{"compound": "Ti3Zr3C2N4", "space_group": "Pmm2, No. 25", "method": "PBEsol", "calculated VBM–CBM gap [eV]": 0.00}
{"compound": "Au2InSb", "space_group": "P4/mmm, No. 123", "method": "HSE06", "calculated VBM–CBM gap [eV]": 0.00}